[HSE06] monoclinic hafnium oxide, S-Ti pair (SO–TiHf) (remark: S_O–Ti_Hf(+6) may not be converged; the host may rearrange around S_O–Ti_Hf(+6)): metastable transition level (6+/5+) above E_v = 1.74 eV, metastable transition level (6+/5+) below E_c = 3.94 eV